First-principles data

Compound & Symmetry & System & Theory & Remark & Result \\
\hline
amorphous InGaZnO4 of low density (5.24 g/cm³) & - & O atom (bonded to 1 In, 1 Ga and 1 Zn; 2.85 Å from the defect) at an O vacancy holding one H (charge -1; as H on metal; the missing O was bonded to 1 Ga and 2 Zn; nearest metals Zn at 1.3 Å, Zn at 1.6 Å, Ga at 1.7 Å, In at 3.1 Å and Zn at 3.5 Å) & LAK on r2SCAN geometries & such values missed their lab check; a learned potential made the glass; metals trap two of the electrons, and in HSE06 such forms are almost never as stable as charge +1 & quadrupole coupling C_Q of ¹⁷O 4.97 MHz \\
gas-phase dissociative electron attachment e⁻ + In(O)Me → InO⁻ + CH3 & - & - & B2GP-PLYP-D3(BJ)//ωB97X-D3(BJ) & not checked against measurements & thermochemical threshold energy at 0 K -0.07 eV \\
4H-SiC (P63mc) with Al on 2.78% of the Si sites (1.3×10²¹ cm⁻³) & - & periodic array of neutral dopants, site beside 4 C (hexagonal), at the undoped r2SCAN lattice, site symmetry 3m, no spin-orbit coupling & DFT (r2SCAN) & not checked against measurements; another form is close in energy, and other methods may prefer it & Fermi level below the valence band edge (undoped host with as many holes in jellium) 0.196 eV \\
the 180° domain wall on (010) in polar orthorhombic (Pca21) ZrO2 & - & with the tetragonal pattern kept and the polar layers shifted by half a cell, strained across the polar axis by +1.5% along a and 0% along b & DFT-PBEsol & not checked against measurements & wall energy 262.5 mJ/m²; barrier for the whole wall to move one step (with oxygen staying in its cation tetrahedron) 64.0 mJ/m²; change in polarization across the wall (with oxygen staying in its cation tetrahedron) 103.1 μC/cm² \\
O vacancy close to the GaN(0001)/Al$_2$O$_3$ interface & - & 2.7 Å into the amorphous Al2O3 from interface 1, the Ga face, (0001), of GaN against Al2O3, total charge 0, reaction: the O vacancy + H2 → 2 H on its cations & DFT (r2SCAN) & one path at one site in one model; the reactants have a lower arrangement; not checked against measurements & energy of the initial state relative to the neutral site alone and H2 in the gas 0.87 eV \\
cubic gallium arsenide (GaAs) & F$\bar{4}$3m & tellurium on an arsenic site at an antiphase domain boundary lying on (110), with an in-plane translation away from the ideal structure, q = +1 & HSE06 on r2SCAN geometries (VASP) & not checked against measurements & segregation energy (on the site nearest the fault plane, negative if bound) 0.188 eV; segregation energy (on the lowest site near the fault, negative if bound) 0.002 eV \\
RhCl(PF3) adsorbed on Rh(111) precovered with 2.0 CN per nm² & - & 1.01 nm² cell & optB88-vdW//rev-vdW-DF2 & the same calculation in rev-vdW-DF2 missed its lab check on clean surfaces & formation energy (against Rh(s), HCl(g), HF(g), PH3(g) and H2(g)) -4.06 eV; change in adsorption energy from the clean surface (positive if weaker) -0.63 eV \\
monoclinic Cu$_4$Bi$_7$S$_{12}$ & C2/m & r2SCAN-relaxed structure, b < c < a & r2SCAN + SOC + Boltzmann transport with a constant mean free path & the same calculation in r2SCAN missed its lab check; a component's sign depends on the scattering that is assumed; so anisotropic that a polycrystal's value can lie far from the mean & ordinary weak-field Hall coefficient at 295 K (negative if electron-like) (averaged over directions) -51.3 ×10⁻¹⁰ m³/C \\
hydroxylated α-quartz SiO$_2$(0001) (9.7 geminal OH/nm²) & - & C atom (bonded to 3 H and Al; one of 2 alike) of intact adsorbed AlMe2(OiPr), at a coverage of 0.70/nm² & r2SCAN ΔSCF on r2SCAN+rVV10 geometries & its lab check passed, but had no case like this & core-level C 1s binding energy (from the vacuum level of the adsorbate-free surface, calibrated to one measured line) 288.56 eV \\
amorphous In-Ga-Zn oxide (In:Ga:Zn = 1:2:1) & - & Ga atom (bonded to 4 O; 3.52 Å from the defect) at an O vacancy (charge +2; the missing O was bonded to 2 In and 1 Ga; nearest metals Ga at 2.0 Å, In at 2.0 Å, In at 2.9 Å, In at 3.4 Å and Ga at 3.5 Å) & HSE06 on r2SCAN geometries & such values missed their lab check; a learned potential made the glass; includes a lasting rearrangement of the glass & quadrupole coupling C_Q of ⁷¹Ga 16.1 MHz \\
Al-terminated D022 Al3Nb(101) with a flat, clean surface & - & cut with its top layer 0.88 Å above the next (Nb) layer, primitive surface cell & r2SCAN + Boltzmann transport & this method missed its lab check on pure metals & diffuseness 1 - p of electron scattering (share of drift momentum lost, 0 if specular) 0.480; added resistivity times thickness per surface of a thick film (averaged over current directions) 72.67 μΩ cm nm; added resistivity times thickness per surface of a thick film (current along [010]) 32.42 μΩ cm nm; added resistivity times thickness per surface of a thick film (current along [10-1]) 112.93 μΩ cm nm; diffuseness 1 - p of electron scattering (share of drift momentum lost, 0 if specular) (before relaxation) 0.475; added resistivity times thickness per surface of a thick film (if it were fully diffuse) 151.43 μΩ cm nm \\
NH$_2$(ads) → NH(ads) + H(ads) on Si-terminated NbSi$_2$(10$\bar{1}$2) & - & - & rev-vdW-DF2 & not checked against measurements; the surface itself rearranges & reaction energy (each species adsorbed separately) -0.20 eV \\
the aqueous cleavage of the Zr-N bond of Zr(OH)3-NHZr(OH)3 (a cluster model of the oxidised surface of a nitride of Zr) by HF & - & 3 further explicit waters, etchant at 1 mol/L, a path on which the metal first binds the new group & PBE0-D3(BJ)/SMD//B3LYP-D4 & this method missed its lab check; includes the metal's uptake of water; the metal may hold too few waters; forms with a further bridge, which can be much lower, were left out & Gibbs energy of the reactant complex relative to the separated reactants (25 °C) -122.1 kJ/mol; Gibbs energy of the first transition state relative to the separated reactants (Zr-F forms, 25 °C) -97.6 kJ/mol; Gibbs energy of the intermediate relative to the separated reactants (with the bond whole and a new group other than water on the metal, 25 °C) -151.5 kJ/mol; Gibbs energy of the product complex relative to the separated reactants (25 °C) -203.5 kJ/mol \\
gas-phase reaction Zn(acac)2 + HF → ZnF(acac) + Hacac & - & acac: acetylacetonato & PBE0-D3(BJ) & not checked against measurements & reaction enthalpy at 298 K 55.5 kJ/mol; reaction entropy at 298 K and 1 bar 60 J/(mol K) \\
H interstitial in amorphous In-Ga-Zn-O (In:Ga:Zn = 2:1:2) & - & mean for O sites in In1Zn3 coordination & DFT (r2SCAN) & a learned potential made the glass; not checked against measurements & energy relative to the average O site (charge +1) -0.15 eV \\
unsupported 6-cation-layer HfO$_2$ (010) slab cleaved from the monoclinic P21/c phase & - & H$_2$O uptake: 3 per 26 Å² per face & r2SCAN+rVV10 & this method missed its lab check & surface energy (mean of both faces, relative to the crystal and free H2O at 0 K) -0.62 J/m2; energy change from the bare film (per H2O taken up, negative if favorable) -1.323 eV \\
fcc Ir Σ11 (113)[1$\bar{1}$0] symmetric tilt GB with B at the boundary & - & solute in interstitial positions, 1.17 per nm² of boundary area & PBEsol + Landauer transport & the same calculation in r2SCAN missed its lab check on pure metals' clean boundaries; may not be converged & specific resistance added to the clean boundary's 0.002 fΩ m²; specific resistance 0.281 fΩ m²; mean electron reflection probability 36.6 %; Landauer conductance per area 1.303 ×10¹⁵ S/m² \\
germanium (Ge) & - & defect pair of a substitutional N atom and a substitutional Si atom (N$_{Ge}$–Si$_{Ge}$), spin-polarized, total moment 0 μB at charge state +1 and 1 μB at charge state 0 & HSE06 + one-dimensional multiphonon theory & such values missed their lab check badly, and real capture can be far faster & direct multiphonon capture cross-section at 300 K (hole capture at charge 0) 1.3e-16 cm²; direct multiphonon capture cross-section at 150 K (hole capture at charge 0) 9.3e-18 cm²; direct multiphonon capture cross-section at 450 K (hole capture at charge 0) 2.8e-16 cm²; direct multiphonon capture coefficient at 300 K (hole capture at charge 0) 2.5e-09 cm³/s; activation energy of the capture cross-section near 300 K (hole capture at charge 0) 0.06 eV \\
bare Ru(0001) & - & bis(ethylcyclopentadienyl)ruthenium adsorbed on a full inhibitor layer of trimethoxy(propyl)silane (bound by Si(nPr)(OMe)3 → SiC6H15O3* + ½ H2; 1.9 per nm²), 1.57 nm² cell, gas at 10 Pa & transition-state theory on r2SCAN+rVV10 & not checked against measurements; with estimated vibrations & log10 of the equilibrium fractional coverage by the intact molecule, ignoring reactions (250 °C) -7.0 \\
diffusion of the Si vacancy in bulk MnP-type NiSi & - & - & DFT (r2SCAN) & not checked against measurements & migration barrier 0.96 eV \\
Chevrel-phase Mo$_6$YS$_8$ & - & relaxed using the r2SCAN functional & HSE06 + Boltzmann transport with a constant mean free path & not checked against measurements & transverse orbital magnetoresistance Δρ/ρ (averaged over three axes, with field times mean free path at 100 T nm) 1.2 %; transverse orbital magnetoresistance Δρ/ρ (averaged over three axes, with field times mean free path at 1000 T nm) 28 %; longitudinal orbital magnetoresistance Δρ/ρ (averaged over three axes, with field times mean free path at 100 T nm) 0.45 %; longitudinal orbital magnetoresistance Δρ/ρ (averaged over three axes, with field times mean free path at 1000 T nm) 15 % \\
reaction Al(acac)(CH3)* → Al(acac)* + CH3* on Al-terminated θ-CuAl2(001) & - & acac: acetylacetonate & RPBE//rev-vdW-DF2 & - & activation barrier from the adsorbed reactant 1.11 eV \\
polar Pca2₁ phase of Hf$_{0.5}$Zr$_{0.5}$O$_2$ with 12.5 cat.% Sc and 12.5 cat.% Ta & - & no applied stress, random alloy modelled by one Hf$_{12}$Zr$_{12}$Sc$_4$Ta$_4$O$_{64}$ SQS, single-domain, axis convention: 1 the longest axis, 3 parallel to P on the fluorite-referenced branch & DFT-PBEsol & not checked against measurements & piezoelectric constant e33 -1.44 C/m²; piezoelectric constant e31 -1.88 C/m²; piezoelectric constant e32 -1.64 C/m²; piezoelectric constant e15 -0.33 C/m²; piezoelectric constant e24 0.70 C/m² \\
orthorhombic tantalum(V) nitride (Ta$_3$N$_5$) & Cmcm & Si incorporated on the Ta sublattice (Si$_{Ta}$), 8f position, CN = 6 (N), average neighbour distance 2.09 Å & hybrid DFT (HSE06) & - & distance from the Si atom to its nearest neighbour, N (charge +3) 1.77 Å; displacement of the Si atom from the lattice site (charge +3) 0.63 Å; distance from the Si atom to its nearest neighbour, N (charge -1) 1.75 Å; displacement of the Si atom from the lattice site (charge -1) 0.22 Å \\